{"compound": "HF/H₃PO₄ attack on the Si–N bond of Si(OSiH₃)₃–NHSiH₃ (SiON cluster model) in water", "system": "3 additional explicit water molecules, 1 M preassociated etchant, associative pathway", "method": "r2SCAN-D4/SMD//B3LYP-D4", "remark": "this method missed its lab check; ωB97M-V's Si-N barriers are far below those from measured etch rates", "Gibbs energy barrier at 25 °C (largest rise from the reactants or any minimum reached first) [kJ/mol]": 50.8, "log10 of the Eyring rate per bond in s⁻¹ (25 °C, 1 mol/L of preassociated etchant)": 3.9}
{"compound": "the aqueous cleavage of the Ge-Ge bond of GeH2(GeH3)-GeH3 (a cluster model of germanium) by F⁻", "system": "2 further explicit waters, etchant at 1 mol/L, direct path with no adduct", "method": "r2SCAN-D4/SMD//B3LYP-D4", "remark": "this method missed its lab check; ωB97M-V's barriers for Ge and SiGe are far above those from measured etch rates", "Gibbs energy barrier at 25 °C (largest rise from the reactants or any minimum reached first) [kJ/mol]": 130.5, "log10 of the Eyring rate per bond in s⁻¹ (25 °C, 1 mol/L of etchant)": -10.1}
{"compound": "Si-O bond breaking by acid hydrolysis (H₃O⁺, aqueous) in the SiF₃-OSi(OH)₃ cluster model of SiO₂", "system": "microsolvated with 1 extra explicit H₂O, c(etchant) = 1 mol L⁻¹, associative mechanism, an alternative to the lowest path found", "method": "PBE0-D3(BJ)/SMD//B3LYP-D4", "remark": "this method missed its lab check; with so few waters the barrier may be far off", "Gibbs energy barrier at 25 °C (largest rise from the reactants or any minimum reached first) [kJ/mol]": 105.6}
{"compound": "the aqueous cleavage of the Si-N bond of SiH(OH)2-NHSiH3 (a cluster model of silicon nitride) by H2F3⁻", "system": "3 further explicit waters, etchant at 1 mol/L, associative path", "method": "ωB97M-V/SMD//B3LYP-D4", "remark": "this method missed its lab check; ωB97M-V's Si-N barriers are far below those from measured etch rates", "Gibbs energy barrier at 25 °C (largest rise from the reactants or any minimum reached first) [kJ/mol]": 46.7, "log10 of the Eyring rate per bond in s⁻¹ (25 °C, 1 mol/L of etchant)": 4.6, "log10 of the second-order Eyring rate constant per bond in L mol⁻¹ s⁻¹ (25 °C, dilute limit)": 4.6}
{"compound": "aqueous cleavage of the Si-Ge bond of Si(OH)-Ge at a corner of a ten-atom cage cut from silicon and capped with H, as on a (111) face, with Si elsewhere (a cluster model of SiGe) by OH⁻", "system": "3 additional explicit H₂O, etchant at 1 mol L⁻¹, alternative pathway (associative) rather than the lowest found", "method": "r2SCAN-D4/SMD//B3LYP-D4", "remark": "this method missed its lab check; ωB97M-V's barriers for Ge and SiGe are far above those from measured etch rates", "Gibbs energy barrier at 25 °C (largest rise from the reactants or any minimum reached first) [kJ/mol]": 64.2}
{"compound": "Si-N bond cleavage in Si(NHSiH₃)(NH₂)₂-NHSiH₃ (silicon nitride cluster model) by HO₂⁻ in water, O-O bond of HO₂⁻ retained", "system": "3 additional explicit H₂O, etchant at 1 mol L⁻¹, alternative pathway (associative) rather than the lowest found", "method": "ωB97M-V/C-PCM//B3LYP-D4", "remark": "this method missed its lab check; ωB97M-V's Si-N barriers are far below those from measured etch rates", "Gibbs energy barrier at 25 °C (largest rise from the reactants or any minimum reached first) [kJ/mol]": 65.3}
{"compound": "aqueous Si-Si hydrolysis in SiGe modeled as the SiF₃-Si(SiH₃)₂GeH₃ cluster", "system": "+3 explicit H2O, pure H2O, associative, not the lowest path found", "method": "PBE0-D3(BJ)/SMD//B3LYP-D4", "remark": "this method missed its lab check", "Gibbs energy barrier at 25 °C (largest rise from the reactants or any minimum reached first) [kJ/mol]": 72.5}
{"compound": "water attack on cluster-modeled GeSe (GeH₂(OH)-SeGeH₃) with Ge-Se bond rupture in aqueous solution", "system": "direct pathway with no adduct intermediate, in pure water, 3 extra water molecules treated explicitly", "method": "PBE0-D3(BJ)/SMD//B3LYP-D4", "remark": "this method missed its lab check", "Gibbs energy barrier at 25 °C (largest rise from the reactants or any minimum reached first) [kJ/mol]": 67.8, "log10 of the Eyring rate per bond in s⁻¹ (25 °C, in pure water)": 0.9}
{"compound": "cleavage of the Si-O bond of SiH(SiH₃)₂-OH, a cluster model of silicon, by H₂O in aqueous solution", "system": "+3 explicit H2O, pure H2O, associative, not the lowest path found", "method": "LC-ωPBE-D3(BJ)/SMD//B3LYP-D4", "remark": "this method missed its lab check", "Gibbs energy barrier at 25 °C (largest rise from the reactants or any minimum reached first) [kJ/mol]": 97.4}
{"compound": "aqueous-phase germanium–silicon bond oxidation of Ge(OH)₃-SiH₃ (a model cluster for SiGe) with H₂O₂ as the oxidant and F⁻ present", "system": "alternative pathway (not the lowest found), stepwise oxidation, +3 explicit H2O, 1 M etchant preassociated", "method": "r2SCAN-D4/SMD//B3LYP-D4", "remark": "this method missed its lab check; ωB97M-V's barriers for Ge and SiGe are far above those from measured etch rates", "Gibbs energy barrier at 25 °C (largest rise from the reactants or any minimum reached first) [kJ/mol]": 51.8}
{"compound": "wet chemical oxidation of the Al-N bond in AlN (cluster model Al(OH)₂(H₂O)-NH₂) by aqueous Br₂", "system": "multistep oxidation in 1 M etchant with 3 extra explicit solvent waters", "method": "LC-ωPBE-D3(BJ)/SMD//B3LYP-D4", "remark": "this method missed its lab check; the metal has fewer neighbors than in many solids, so may react far more easily than its film; the metal may hold too few waters; ωB97M-V's barriers on metals are below measured ones", "Gibbs energy barrier at 25 °C (largest rise from the reactants or any minimum reached first) [kJ/mol]": 99.1, "log10 of the Eyring rate per bond in s⁻¹ (25 °C, 1 mol/L of etchant)": -4.6}
{"compound": "aqueous Sc-N scission with OH⁻ as the etching species (Sc(OH)F(H₂O)-NHSc(OH)₂(H₂O) cluster for ScN)", "system": "hydrolysis reaction, 3 additional explicit waters, etchant concentration 1 mol/L", "method": "LC-ωPBE-D3(BJ)/SMD//B3LYP-D4", "remark": "this method missed its lab check; the metal has fewer neighbors than in many solids, so may react far more easily than its film; the metal may hold too few waters; ωB97M-V's barriers on metals are below measured ones; forms with a further bridge, which can be much lower, were left out", "Gibbs energy barrier at 25 °C (largest rise from the reactants or any minimum reached first) [kJ/mol]": 46.0, "log10 of the Eyring rate per bond in s⁻¹ (25 °C, 1 mol/L of etchant)": 4.7}